* a-InGaZnO4 (low density, 4.75 g/cc), O atom (bonded to 2 Ga and 1 Zn at 1.81 to 1.97 Å), melt-quench model no. 7, without defects: r²SCAN with semicore states (remark: such values missed their lab check; a learned potential made the glass) C_Q (e²qQ/h) of ¹⁷O 4.71 MHz